crystal & symmetry & system & method & remark & total energy with respect to the ferromagnetically initialised solution [meV per Fe atom] \\
\hline
BaLaFe$_2$O$_5$ & P4/mmm & no spin & GGA-PBEsol & doubtful & 649.1 \\